Simulation summary

ScGaN2 (R-3m, rhombohedral), +1.5% uniaxial strain along [0001] by PBE => electron effective mass 0.51 m0
La4Y2O9 (R3), +1% biaxial strain in the (0001) plane by PBEsol => electron effective mass 1.08 m0
γ-SnF2, +3% uniaxial strain along [001] by LDA => electron effective mass 0.64 m0
TiSn4S8Se2 (P3m1, trigonal) by WC (remark: doubtful: the gap is so narrow that the bands may be inverted) => electron effective mass 0.44 m0
Pb7S6Se (C2/m, monoclinic) by r2SCAN (remark: doubtful) => electron effective mass 0.17 m0
SnSiC2 (P3m1, trigonal), -3% uniaxial strain along [0001] by PBEsol => electron effective mass 0.39 m0
MgCdZn2O4 (R3m, rhombohedral), +1.5% biaxial strain in the (0001) plane by PBE => electron effective mass 0.15 m0
BGaAlP3 (Imm2, orthorhombic) by PBE => electron effective mass 0.36 m0
CaSnTi2O6 (Amm2, orthorhombic) by r2SCAN (remark: doubtful) => electron effective mass 1.41 m0
GeSi4C5 (R3m), on the lattice of SnSi4C5 by GFN1-xTB (tight binding) => electron effective mass 0.59 m0
Sn3GeSi2N8 (Imm2), -2.4% biaxial strain in the (010) plane by PBEsol => electron effective mass 0.21 m0
HfSiO4 (Ima2), +0.5% uniaxial strain along [100] by PBE => electron effective mass 0.79 m0
GaAlAsSb (R3m, rhombohedral), -1.5% biaxial strain in the (0001) plane by PBEsol (remark: doubtful: the gap is so narrow that the bands may be inverted) => electron effective mass 0.20 m0
Ge4SSe3 (Pm, monoclinic) by WC => electron effective mass 0.23 m0
CdHgBr4 (P-4m2, tetragonal) by PW91 => electron effective mass 0.29 m0
beta-SiC, +2.4% shear strain between [001] and [110] by GFN1-xTB (tight binding) (remark: doubtful) => electron effective mass 0.43 m0; vs experiment: unstrained SiC (zincblende, F-43m): electron mass 0.31 m_e